compound	space group	system	theory	δIS (Np, rel. to NpAl2) [mm/s]
Cs3Ca2NpSe6	C2/m	237Np Mössbauer spectrum	r2SCAN+rVV10	-13